Calculated properties

crystal; symmetry; theory; result
monoclinic YInSe₃; P2₁/m; r2SCAN+rVV10; cell volume per atom 29.8 A^3/atom
orthorhombic Mg₂Zn₂In₃; Cmmm; r2SCAN meta-GGA; bulk resistivity times mean free path along the axis where the product is largest 12.5 ×10⁻¹⁶ Ω m²
monoclinic C₁₁H₉BrO₄; P2₁; r2SCAN+rVV10; "Bader partial charge averaged over C sites 0.36 e; Bader partial charge averaged over H sites 0.08 e; Bader partial charge averaged over O sites -1.15 e; Bader partial charge averaged over Br sites -0.06 e"
rhombohedral Ca₂LaN₂; R3̄m; r2SCAN+rVV10; K_0 50 GPa